Simulation summary

## W3N (R-3c), (11-20) surface
DFT (r2SCAN) results
workfunction: 4.76 eV

## As1 Ni1 Sc1 (F-43m, No. 216), (210)-oriented surface, ISPIN = 1
DFT (r2SCAN) results
surface energy σ: 1.75 J/m2

## Al3 Ru1 (I4/mmm, No. 139), (112)-oriented surface
DFT (r2SCAN) results
workfunction: 4.38 eV

## Sc3TiN3 (Cm)
DFT (r2SCAN) results
V/N: 12.6 Å³/atom